{"formula": "gaseous GeF(NH2)3⁺", "case": "doublet, cation of: triaminofluorogermane", "xc": "ωB97X-D3(BJ)", "maximum N-Ge-N angle [degrees]": 114}
{"formula": "gaseous GeMe(NH2)3⁺", "case": "doublet, cation of: triamino(methyl)germane", "xc": "ωB97X-D3(BJ)", "maximum N-Ge-N angle [degrees]": 110}
{"formula": "gaseous GeF(NH2)3⁻", "case": "doublet, anion of: triaminofluorogermane", "xc": "ωB97X-D3(BJ)", "remark": "the ion is at best metastable", "maximum N-Ge-N angle [degrees]": 114}